r2SCAN+rVV10 with HSE06 band edges run on Pmc21 AlGaN2(010) [wurtzite (10-10)] on Fm-3m PbSe(100) (remark: this method missed its lab check) finished: CBO (AlGaN2 relative to PbSe) = 2.49 eV
r2SCAN+rVV10 with HSE06 band edges run on I-42d AgAlSe2(110) on Fd-3m Si(111) (remark: this method missed its lab check) finished: CBO (AgAlSe2 relative to Si) = -0.01 eV
r2SCAN+rVV10 with HSE06 band edges run on tetragonal lead fluorobromide (001) on a rhombohedral germanium telluride (11-20) substrate (remark: this method missed its lab check) finished: CBO (PbBrF relative to GeTe) = -0.29 eV
r2SCAN+rVV10 with HSE06 band edges run on Ia-3 Y2O3(110) on I23 Bi12SiO20(110) finished: CBO (Y2O3 relative to Bi12SiO20) = 1.68 eV